{"compound": "single-layer NbOI₂ with the NbOI₂ structure", "system": "at +1% biaxial strain, uniform polarization reversal at fixed lattice, s is the path length over all atoms", "method": "r2SCAN+rVV10", "remark": "not checked against measurements", "energy relative to the start at s = 0.05 Å [meV per 8-atom cell]": 4.5, "energy relative to the start at s = 0.1 Å [meV per 8-atom cell]": 20.7, "energy relative to the start at s = 0.16 Å [meV per 8-atom cell]": 34.1, "energy relative to the start at s = 0.25 Å [meV per 8-atom cell]": 11.4, "energy relative to the start at s = 0.31 Å [meV per 8-atom cell]": 6.4}